Computed values

## InGaZnO4 in the amorphous state, O atom (bonded to 1 In, 1 Ga and 1 Zn; 3.81 Å from the defect) at interstitial H (charge +1; as a hydroxyl; nearest metals Zn at 2.3 Å, Zn at 2.6 Å, Zn at 2.6 Å, Zn at 2.7 Å and Ga at 2.8 Å)
r2SCAN results
remark: not checked against measurements; a learned potential made the glass; without the cell's charged background, about 0.2 eV higher per unit of positive charge; with the core hole its sign may differ
ΔEB(O 1s, initial state) with respect to the pristine-film O average: -0.26 eV
initial-state chemical shift of the O 1s XPS binding energy from the same atom's defect-free value: 0.02 eV